Relaxed structures from a DFT study of Pd on B's site in Al7BN8 (Cm)

They can include metastable forms and reference structures, such as a clean host or a free molecule. Learned potentials proposed many of the starting structures, and made any amorphous part.

A periodic cell (Al42B5N48Pd, charge +2, atomic moments summing to 0.8 μB), relaxed in r2SCAN:
96
Lattice="9.7657 0 0.0055 4.8829 -9.1373 0.0027 -0.0177 0 -10.5579" pbc="T T T"
Al 4.995 -6.077 -10.544
N 12.896 -6.097 -10.537
Al 9.877 -3.061 -10.542
N 8.013 -3.044 -10.538
N 3.117 -0.002 -10.505
Al 5.005 0 -10.544
Al 2.458 -1.559 -9.754
Al 7.343 -7.586 -9.743
N 10.389 -7.583 -9.668
Al 12.26 -7.592 -9.679
N 5.509 -1.553 -9.675
Al 7.378 -1.549 -9.682
N 5.479 -7.632 -9.632
Al 2.48 -4.627 -9.648
N 10.367 -4.596 -9.622
N 5.483 -4.54 -9.626
Al 7.362 -4.515 -9.644
N 10.36 -1.506 -9.631
N 8.033 -7.39 -7.956
N 3.15 -1.769 -7.985
Al 4.881 -7.556 -7.882
Al 9.936 -7.532 -7.897
Al 4.937 -4.591 -7.859
Al 9.822 -4.55 -7.854
Al 5.05 -1.611 -7.907
Al 9.765 -1.584 -7.879
N 12.739 -7.511 -7.802
N 3.031 -4.769 -7.798
N 7.914 -4.379 -7.794
N 7.852 -1.636 -7.803
Pd 2.686 -0.009 -7.06
N 5.527 -6.098 -6.988
N 10.601 -6.06 -6.988
B 12.213 -6.081 -6.977
Al 7.35 -5.956 -6.952
Al 2.468 -3.189 -6.964
N 5.718 -3.079 -6.994
B 7.331 -3.055 -6.982
N 10.411 -3.042 -6.985
N 0.644 -0.003 -7.014
N 5.372 -0.004 -7.002
Al 7.33 -0.005 -6.981
N 12.747 -6.093 -5.395
N 7.864 -3.042 -5.398
Al 4.87 -6.088 -5.267
N 3.126 -3.045 -5.256
Al 9.754 -3.046 -5.264
N 7.961 0.001 -5.255
Al 4.95 -9.135 -5.194
Al 9.843 -9.133 -5.177
N 8.009 -6.084 -5.246
Al 9.891 -6.079 -5.24
Al 5.009 -3.054 -5.246
N 7.942 -9.125 -5.073
Al 2.494 -4.551 -4.357
N 5.497 -4.598 -4.355
Al 7.375 -4.58 -4.351
N 10.381 -4.535 -4.352
N 5.478 -7.587 -4.342
N 10.398 -7.61 -4.335
Al 12.269 -7.626 -4.343
Al 7.343 -7.5 -4.269
Al 2.461 -1.628 -4.277
N 5.514 -1.521 -4.34
Al 7.386 -1.508 -4.344
N 10.363 -1.546 -4.341
Al 4.946 -7.623 -2.554
Al 9.852 -7.591 -2.557
Al 4.957 -4.559 -2.579
Al 9.838 -4.575 -2.577
Al 4.969 -1.542 -2.561
Al 9.832 -1.513 -2.552
N 12.804 -7.745 -2.51
N 7.932 -7.469 -2.473
N 7.923 -4.688 -2.523
N 3.04 -4.448 -2.528
N 3.049 -1.661 -2.482
N 7.924 -1.392 -2.512
N 5.554 -9.136 -1.708
Al 7.391 -9.136 -1.693
N 10.589 -9.135 -1.738
N 5.712 -6.086 -1.736
B 7.341 -6.064 -1.714
N 10.436 -6.077 -1.714
Al 12.272 -6.092 -1.701
B 2.456 -3.086 -1.716
N 5.554 -3.056 -1.719
N 10.595 -3.05 -1.733
Al 7.389 -3.047 -1.702
B 7.342 -0.001 -1.725
N 2.989 -3.094 -0.159
N 7.874 -6.049 -0.145
N 7.877 -0.001 -0.132
Al 9.774 -6.076 -0.009
Al 4.891 -3.06 -0.015
Al 0.002 0 -0.002

A periodic cell (Al42B5N48Pd, charge -3), relaxed in r2SCAN with forces of up to 0.19 eV/Å left:
96
Lattice="9.7657 0 0.0055 4.8829 -9.1373 0.0027 -0.0177 0 -10.5579" pbc="T T T"
Al 4.901 -9.124 -10.548
Al 5 -6.059 -10.538
Al 9.738 -6.096 -10.546
N 12.894 -6.069 -10.532
Al 9.881 -3.058 -10.533
Al 4.852 -3.024 -10.547
N 8.01 -3.047 -10.534
N 5.492 -7.606 -9.652
Al 7.384 -7.584 -9.688
N 10.423 -7.593 -9.688
Al 12.267 -7.572 -9.659
Al 2.498 -1.534 -9.69
N 5.534 -1.524 -9.69
Al 7.378 -1.545 -9.662
N 10.371 -1.508 -9.65
Al 2.485 -4.589 -9.618
N 10.361 -4.599 -9.62
N 5.478 -4.52 -9.622
Al 7.366 -4.528 -9.614
N 8.11 -7.272 -8.077
N 3.225 -1.846 -8.08
Al 4.883 -7.556 -7.88
Al 9.883 -7.589 -7.882
Al 9.765 -1.559 -7.877
Al 4.998 -1.53 -7.883
N 12.739 -7.422 -7.823
N 3.016 -4.749 -7.776
Al 9.806 -4.569 -7.84
Al 4.923 -4.546 -7.841
N 7.899 -4.367 -7.773
N 7.855 -1.694 -7.829
N 5.111 -9.125 -7.073
N 10.471 -9.127 -6.995
Al 12.387 -9.128 -6.966
N 5.534 -6.068 -6.999
N 10.605 -6.065 -6.998
B 12.212 -6.079 -7.027
Al 7.387 -6.048 -6.994
Al 2.503 -3.068 -6.994
N 5.724 -3.051 -6.997
B 7.329 -3.039 -7.029
N 10.417 -3.047 -6.998
Pd 2.482 -0.001 -6.599
N 12.775 -6.087 -5.382
N 7.891 -3.03 -5.386
Al 5.01 -9.127 -5.266
Al 4.888 -6.086 -5.279
Al 9.903 -6.082 -5.26
Al 5.018 -3.035 -5.26
Al 9.77 -3.029 -5.279
Al 9.82 -9.129 -5.218
N 12.871 -9.127 -5.175
N 8.022 -6.063 -5.243
N 3.139 -3.055 -5.245
N 8.139 -9.125 -4.535
Al 2.507 -4.552 -4.377
N 5.512 -4.586 -4.357
Al 7.39 -4.566 -4.374
N 10.393 -4.529 -4.357
N 5.476 -7.564 -4.327
N 10.447 -7.573 -4.343
Al 12.29 -7.621 -4.342
Al 7.366 -7.537 -4.298
Al 2.482 -1.578 -4.305
N 10.358 -1.552 -4.325
N 5.565 -1.544 -4.343
Al 7.407 -1.496 -4.344
Al 4.96 -7.607 -2.558
Al 9.813 -7.581 -2.605
Al 9.836 -4.568 -2.584
Al 4.953 -4.548 -2.585
Al 4.928 -1.534 -2.606
Al 9.844 -1.51 -2.557
N 12.815 -7.738 -2.482
N 7.927 -4.635 -2.54
N 3.044 -4.48 -2.542
N 7.933 -1.38 -2.483
N 7.902 -7.366 -2.443
N 3.017 -1.751 -2.449
Al 7.413 -9.128 -1.764
N 10.578 -9.126 -1.758
N 5.565 -9.127 -1.719
B 12.234 -9.128 -1.719
N 5.697 -6.058 -1.729
B 7.359 -6.059 -1.694
N 10.425 -6.076 -1.712
Al 12.265 -6.089 -1.694
B 2.473 -3.058 -1.7
N 10.577 -3.057 -1.724
N 5.539 -3.038 -1.713
Al 7.378 -3.028 -1.696
N 7.86 -6.025 -0.165
N 2.974 -3.091 -0.169
N 12.789 -9.128 -0.117
N 8.019 -9.128 0
Al 9.903 -9.126 0.006

A periodic cell (Al105B14N120Pd, charge -1, atomic moments summing to 1.7 μB), relaxed in r2SCAN:
240
Lattice="9.7746 -9.1373 5.2844 -9.7746 -9.1373 -5.2844 4.8652 -9.1373 -10.5552" pbc="T T T"
N -1.693 -20.192 -13.339
N -1.698 -16.376 -13.328
Al -4.886 -16.7 -13.151
Al 0.037 -22.864 -13.123
Al 0.038 -13.688 -13.123
Pd -2.295 -18.28 -12.393
N 0.851 -21.355 -12.272
N 0.552 -18.278 -12.286
N -4.251 -15.21 -12.274
N 0.85 -15.198 -12.273
Al -2.41 -15.106 -12.262
N 2.986 -21.329 -10.668
N 2.986 -15.223 -10.669
N -1.921 -12.171 -10.667
Al -4.911 -15.231 -10.561
Al -0.026 -12.181 -10.552
N 3.119 -24.363 -10.533
Al 0.113 -21.323 -10.532
Al 4.875 -21.326 -10.547
Al 0.009 -18.275 -10.488
N 3.101 -18.276 -10.54
N -1.768 -15.22 -10.529
Al 0.113 -15.228 -10.532
Al 4.875 -15.226 -10.547
N 3.118 -12.188 -10.533
Al 4.87 -9.139 -10.536
N -1.817 -18.273 -10.252
N 5.484 -25.902 -9.636
Al 2.479 -22.874 -9.64
N 5.492 -22.821 -9.628
N 0.633 -19.799 -9.622
Al 2.496 -19.778 -9.638
N 5.476 -19.82 -9.63
N 0.633 -16.753 -9.621
Al 2.496 -16.774 -9.638
N -4.302 -16.721 -9.628
Al -2.419 -16.681 -9.573
N 5.475 -16.733 -9.63
N -4.283 -13.733 -9.641
Al -2.401 -13.726 -9.636
N 0.599 -13.678 -9.633
Al 2.479 -13.678 -9.641
N 5.492 -13.731 -9.628
N 0.592 -10.685 -9.638
Al 2.466 -10.701 -9.647
N 5.483 -10.65 -9.636
Al 4.935 -22.84 -7.854
Al 0.059 -19.82 -7.853
Al 0.058 -16.732 -7.852
Al -4.819 -13.698 -7.862
Al 0.059 -13.72 -7.854
Al 4.935 -13.713 -7.853
Al -4.818 -10.67 -7.86
Al 4.888 -10.715 -7.867
Al 0.075 -10.647 -7.853
N 3.02 -22.956 -7.801
N 7.897 -22.603 -7.771
N 7.909 -19.896 -7.795
Al 4.94 -19.782 -7.849
Al 9.824 -19.803 -7.846
N 3.027 -19.67 -7.793
N 3.027 -16.883 -7.793
Al 4.94 -16.772 -7.848
N 7.909 -16.659 -7.795
Al 9.824 -16.75 -7.846
N 7.895 -13.955 -7.768
N -1.854 -13.826 -7.793
N 3.02 -13.596 -7.801
N -6.734 -10.781 -7.813
N 2.981 -10.833 -7.807
N -1.846 -10.534 -7.795
N 2.981 -7.444 -7.808
N -1.863 -16.583 -7.74
N 0.647 -21.325 -6.982
Al 2.487 -21.318 -6.977
N 5.684 -21.306 -7.011
B 7.335 -21.298 -7.012
N 10.417 -21.313 -6.983
N 0.802 -18.276 -7.014
B 2.441 -18.275 -6.999
N 5.529 -18.277 -6.983
Al 7.368 -18.277 -6.968
N 10.584 -18.276 -7.002
B 7.335 -15.254 -7.013
N -4.077 -15.227 -7.005
B -2.434 -15.237 -6.976
N 0.648 -15.228 -6.982
Al 2.488 -15.234 -6.977
N 5.683 -15.248 -7.01
N 10.417 -15.24 -6.983
Al 7.365 -12.312 -6.98
B -7.31 -12.211 -7.009
N -4.228 -12.186 -7.004
Al -2.387 -12.182 -6.98
N 0.8 -12.191 -7.009
B 2.426 -12.179 -7.008
N 5.523 -12.206 -6.989
N -4.062 -9.137 -7.021
B -2.423 -9.138 -7.002
N 0.681 -9.138 -6.997
Al 2.541 -9.138 -6.978
N 5.299 -9.139 -7.022
N -6.79 -12.221 -5.488
N 2.967 -18.275 -5.401
N 12.74 -18.276 -5.379
N -1.917 -15.22 -5.372
N 7.853 -15.244 -5.38
N 2.962 -12.181 -5.397
N -1.872 -9.138 -5.417
N 2.962 -6.095 -5.398
N 3.129 -21.32 -5.254
Al 5.007 -21.319 -5.253
Al 0.12 -18.276 -5.252
Al 4.869 -18.276 -5.269
Al -0.017 -15.228 -5.267
N 3.129 -15.232 -5.253
Al 5.007 -15.233 -5.253
Al 9.748 -15.234 -5.267
Al -4.89 -12.177 -5.286
N -1.747 -12.194 -5.256
Al 0.123 -12.192 -5.253
Al 4.863 -12.183 -5.276
Al -4.742 -9.139 -5.257
Al 0.02 -9.139 -5.284
Al 0.122 -6.085 -5.254
N 8.007 -18.276 -5.245
Al 9.88 -18.276 -5.249
N 8.006 -12.194 -5.245
N -6.632 -9.14 -5.243
N 3.07 -9.138 -5.212
Al 4.945 -9.138 -5.225
N 0.606 -19.824 -4.355
Al 2.489 -19.829 -4.364
N 5.492 -19.772 -4.353
Al 7.374 -19.764 -4.352
Al -2.395 -16.783 -4.356
N 5.492 -16.78 -4.352
Al 7.374 -16.788 -4.352
N 0.606 -16.728 -4.354
Al 2.489 -16.722 -4.363
N 10.366 -16.73 -4.354
Al 12.241 -16.713 -4.363
Al -2.404 -13.666 -4.354
N 0.612 -13.735 -4.354
Al 2.49 -13.736 -4.373
N 5.491 -13.681 -4.356
Al 7.373 -13.688 -4.351
Al -7.272 -10.704 -4.437
N -4.211 -10.685 -4.401
Al -2.354 -10.685 -4.386
Al -7.272 -7.577 -4.435
N -4.213 -7.592 -4.399
Al -2.356 -7.591 -4.386
N 0.611 -4.542 -4.354
Al 2.489 -4.541 -4.373
N -4.292 -13.677 -4.348
N 10.373 -13.737 -4.348
N 5.473 -10.693 -4.344
Al 7.357 -10.732 -4.29
N 0.592 -10.645 -4.346
Al 2.469 -10.637 -4.349
N 0.591 -7.632 -4.347
Al 2.469 -7.64 -4.349
Al 0.076 -16.765 -2.572
Al 9.85 -16.767 -2.568
Al 4.957 -16.742 -2.575
Al 0.074 -13.695 -2.579
Al 4.955 -13.716 -2.578
Al 9.832 -13.695 -2.57
Al -4.752 -10.739 -2.63
Al 0.058 -10.671 -2.569
Al 4.944 -10.652 -2.566
Al 0.058 -7.607 -2.569
Al 4.943 -7.625 -2.566
Al -4.752 -7.543 -2.628
Al 0.074 -4.583 -2.58
N -1.843 -16.88 -2.513
N 7.928 -16.88 -2.511
N 3.04 -16.631 -2.527
N 3.038 -13.815 -2.539
N -1.837 -13.586 -2.518
N 7.919 -13.587 -2.509
N -1.858 -10.777 -2.518
N 7.912 -10.83 -2.457
N 3.029 -10.535 -2.509
N 3.029 -7.743 -2.509
N -1.859 -7.5 -2.518
N -1.838 -4.692 -2.518
N 3.037 -4.463 -2.54
N 0.663 -18.276 -1.704
Al 2.507 -18.276 -1.698
Al -2.383 -15.231 -1.702
N 0.82 -15.224 -1.742
B 2.463 -15.205 -1.726
N 5.547 -15.227 -1.72
Al 7.387 -15.231 -1.695
N 10.574 -15.223 -1.725
B 12.2 -15.235 -1.724
B -2.422 -12.21 -1.701
N 0.657 -12.183 -1.712
Al 2.498 -12.183 -1.7
N 5.697 -12.186 -1.721
B 7.34 -12.177 -1.691
Al -2.427 -9.139 -1.707
N 0.817 -9.139 -1.731
B 2.45 -9.139 -1.711
N 5.54 -9.138 -1.709
Al 7.382 -9.138 -1.692
B -2.422 -6.068 -1.701
N 0.657 -6.095 -1.712
Al 2.498 -6.095 -1.7
N 0.818 -3.054 -1.743
Al -2.382 -3.046 -1.703
N 2.986 -15.195 -0.198
N 7.857 -12.194 -0.088
N 2.98 -9.139 -0.117
Al 0.13 -15.222 0.018
Al 4.886 -15.237 -0.002
N 8.027 -15.221 0.028
N 3.132 -12.178 0.028
Al 5.008 -12.186 0.033
Al 9.757 -12.187 0.017
Al 0.119 -9.139 0.02
Al 4.88 -9.139 0.008
N 8.016 -9.138 0.038
N 3.131 -6.1 0.029
Al 5.008 -6.091 0.033
Al 0.13 -3.055 0.017
Al 2.508 -13.675 0.923
N 5.483 -13.738 0.936
Al 7.371 -13.748 0.93
Al 2.494 -10.687 0.919
N 5.497 -10.636 0.93
Al 7.38 -10.63 0.928
Al 2.494 -7.591 0.92
N 5.498 -7.641 0.93
Al 2.509 -4.602 0.924
Al 9.851 -10.65 2.712
N 7.931 -10.534 2.771
B 7.348 -9.138 3.575

A periodic cell (Al105B14N120Pd, charge +1, atomic moments summing to 1.6 μB), relaxed in r2SCAN:
240
Lattice="9.7746 -9.1373 5.2844 -9.7746 -9.1373 -5.2844 4.8652 -9.1373 -10.5552" pbc="T T T"
N -1.742 -20.066 -13.299
N -1.742 -16.483 -13.3
Al -4.864 -16.689 -13.165
Al 0.05 -22.886 -13.133
Al 0.05 -13.664 -13.133
N 0.825 -21.363 -12.274
Pd -2.202 -18.274 -12.312
N 0.453 -18.275 -12.274
N -4.246 -15.213 -12.271
N 0.825 -15.187 -12.274
Al -2.415 -15.093 -12.251
N 2.97 -21.332 -10.673
N 2.97 -15.218 -10.672
N -1.92 -12.173 -10.676
Al 4.865 -21.325 -10.551
Al -4.915 -15.222 -10.554
Al 4.865 -15.224 -10.551
Al -0.023 -12.173 -10.552
N 3.116 -24.368 -10.531
Al 0.114 -21.332 -10.523
N 3.072 -18.275 -10.542
N -1.77 -15.229 -10.53
Al 0.114 -15.217 -10.524
N 3.116 -12.181 -10.531
Al 0.034 -18.275 -10.437
N -1.834 -18.275 -10.248
Al 2.47 -10.689 -9.651
N 5.485 -25.908 -9.642
Al 2.475 -22.883 -9.638
N 5.485 -22.822 -9.631
N 0.625 -19.805 -9.609
Al 2.497 -19.784 -9.628
N 5.462 -19.82 -9.633
Al 2.497 -16.766 -9.628
N -4.297 -16.714 -9.62
N 0.625 -16.745 -9.609
N 5.462 -16.731 -9.633
N -4.281 -13.731 -9.64
Al -2.401 -13.719 -9.634
N 0.594 -13.67 -9.63
Al 2.475 -13.667 -9.638
N 5.485 -13.728 -9.631
N 0.597 -10.68 -9.634
N 5.485 -10.641 -9.642
Al -2.426 -16.65 -9.531
Al 4.935 -22.836 -7.856
Al 9.822 -19.8 -7.85
Al 9.822 -16.75 -7.85
Al -4.824 -13.698 -7.863
Al 0.061 -13.713 -7.85
Al 4.934 -13.713 -7.856
Al -4.821 -10.672 -7.868
Al 4.911 -10.722 -7.88
Al 0.061 -10.647 -7.857
N 3.023 -22.968 -7.796
N 7.909 -22.636 -7.795
N 7.904 -19.905 -7.796
Al 0.066 -19.822 -7.83
Al 4.941 -19.781 -7.848
N 3.027 -19.673 -7.79
N 3.027 -16.876 -7.79
Al 4.941 -16.769 -7.847
Al 0.066 -16.728 -7.831
N 7.903 -16.644 -7.795
N 7.909 -13.913 -7.794
N -1.853 -13.826 -7.794
N 3.023 -13.581 -7.796
N -6.738 -10.788 -7.813
N 3.015 -10.792 -7.804
N -1.854 -10.533 -7.802
N 3.014 -7.483 -7.804
N -1.854 -16.592 -7.731
N 0.651 -21.333 -6.979
Al 2.49 -21.322 -6.973
N 5.691 -21.31 -7.01
B 7.328 -21.288 -7.003
N 10.418 -21.303 -6.981
N 0.806 -18.275 -7.01
B 2.442 -18.275 -6.99
N 5.529 -18.275 -6.985
Al 7.366 -18.275 -6.969
N 10.581 -18.275 -7.006
B 7.327 -15.261 -7.003
N -4.076 -15.225 -7.006
B -2.438 -15.223 -6.965
N 0.651 -15.217 -6.979
Al 2.49 -15.228 -6.973
N 5.691 -15.239 -7.01
N 10.418 -15.246 -6.981
Al 7.359 -12.319 -6.967
B -7.319 -12.206 -7.025
N -4.23 -12.185 -7.01
Al -2.392 -12.181 -6.985
N 0.812 -12.179 -7.012
B 2.434 -12.186 -6.992
N 5.528 -12.198 -6.986
N -4.069 -9.137 -7.03
B -2.435 -9.137 -7.014
N 0.658 -9.138 -6.997
Al 2.495 -9.137 -6.983
N 5.525 -9.137 -7.002
N -6.788 -12.221 -5.464
N 2.969 -18.274 -5.4
N 12.738 -18.274 -5.389
N -1.917 -15.218 -5.377
N 7.854 -15.239 -5.392
N 2.963 -12.179 -5.399
N -1.894 -9.137 -5.418
N 2.963 -6.095 -5.399
N 3.131 -21.324 -5.252
Al 5.006 -21.317 -5.252
Al 4.869 -18.274 -5.272
Al 9.884 -18.274 -5.252
Al 14.633 -18.275 -5.272
Al -0.016 -15.226 -5.266
N 3.131 -15.225 -5.252
Al 5.006 -15.232 -5.252
Al 9.751 -15.239 -5.268
Al -4.888 -12.193 -5.3
N -1.75 -12.188 -5.26
Al 0.122 -12.187 -5.256
Al 4.859 -12.189 -5.269
N -6.633 -9.137 -5.259
Al -4.745 -9.138 -5.275
Al -0.004 -9.137 -5.286
Al 0.122 -6.088 -5.256
Al 0.119 -18.275 -5.247
N 8.012 -18.274 -5.249
N 8.004 -12.183 -5.245
N 3.104 -9.137 -5.244
Al 4.969 -9.137 -5.188
Al -7.286 -10.689 -4.48
Al -7.286 -7.585 -4.481
N 0.608 -19.825 -4.357
Al 2.488 -19.831 -4.37
N 5.491 -19.77 -4.357
Al 7.37 -19.76 -4.361
Al -2.398 -16.782 -4.357
N 5.491 -16.779 -4.356
Al 7.37 -16.788 -4.36
N 0.608 -16.725 -4.356
Al 2.488 -16.718 -4.37
Al 12.244 -16.722 -4.367
N -4.285 -13.679 -4.354
Al -2.399 -13.666 -4.359
N 0.607 -13.729 -4.355
Al 2.484 -13.737 -4.369
N 5.493 -13.68 -4.356
N -4.236 -10.689 -4.403
Al -2.368 -10.686 -4.395
N 0.589 -10.635 -4.352
Al 2.47 -10.633 -4.355
N -4.237 -7.586 -4.404
Al -2.368 -7.588 -4.395
N 0.589 -7.64 -4.352
Al 2.47 -7.641 -4.355
N 0.606 -4.546 -4.355
Al 2.483 -4.537 -4.369
N 10.371 -16.732 -4.349
Al 7.374 -13.693 -4.349
N 10.368 -13.742 -4.346
N 5.477 -10.697 -4.335
Al 7.348 -10.762 -4.247
Al 0.073 -16.763 -2.58
Al 9.836 -16.765 -2.572
Al 4.953 -16.739 -2.583
Al 0.068 -13.692 -2.582
Al 4.951 -13.713 -2.578
Al 9.836 -13.7 -2.566
Al -4.728 -10.753 -2.637
Al 0.048 -10.665 -2.573
Al 4.933 -10.652 -2.553
Al 0.048 -7.609 -2.572
Al 4.933 -7.621 -2.553
Al -4.728 -7.522 -2.637
Al 0.068 -4.582 -2.581
N -1.844 -16.879 -2.517
N 7.921 -16.879 -2.517
N 3.036 -16.623 -2.529
N 3.031 -13.816 -2.534
N -1.848 -13.581 -2.515
N 7.921 -13.585 -2.509
N -1.892 -10.772 -2.519
N 3.021 -10.53 -2.517
N 3.021 -7.743 -2.517
N -1.893 -7.503 -2.519
N -1.848 -4.693 -2.514
N 3.031 -4.457 -2.534
N 7.92 -10.819 -2.446
N 0.664 -18.274 -1.712
Al 2.505 -18.274 -1.72
Al -2.384 -15.236 -1.703
N 0.818 -15.223 -1.743
B 2.455 -15.205 -1.74
N 5.544 -15.226 -1.726
Al 7.383 -15.231 -1.701
N 10.586 -15.233 -1.727
B 12.208 -15.226 -1.708
B -2.428 -12.219 -1.702
N 0.644 -12.178 -1.716
Al 2.487 -12.177 -1.704
N 5.698 -12.186 -1.722
B 7.337 -12.189 -1.68
Al -2.441 -9.137 -1.703
N 0.802 -9.137 -1.732
B 2.44 -9.137 -1.712
N 5.536 -9.136 -1.707
Al 7.378 -9.137 -1.674
B -2.428 -6.056 -1.702
N 0.644 -6.097 -1.716
Al 2.487 -6.097 -1.704
N 0.818 -3.051 -1.743
Al -2.383 -3.038 -1.703
N 2.987 -15.19 -0.18
N 7.857 -12.194 -0.093
N 2.969 -9.137 -0.12
Al 0.122 -15.219 0.011
Al 4.887 -15.219 -0.016
N 8.024 -15.224 0.024
N 3.127 -12.17 0.02
Al 5.005 -12.18 0.031
Al 9.758 -12.187 0.018
Al 0.105 -9.138 0.02
Al 4.872 -9.137 0.011
N 8.017 -9.137 0.045
N 3.127 -6.104 0.021
Al 5.005 -6.095 0.031
Al 0.122 -3.056 0.011
Al 2.5 -13.659 0.907
N 5.489 -13.733 0.93
Al 7.375 -13.746 0.926
Al 2.484 -10.684 0.915
N 5.495 -10.634 0.929
Al 7.377 -10.63 0.927
Al 2.484 -7.59 0.915
N 5.495 -7.641 0.929
Al 2.499 -4.615 0.908
Al 9.848 -10.648 2.704
N 7.931 -10.532 2.767
B 7.345 -9.137 3.563
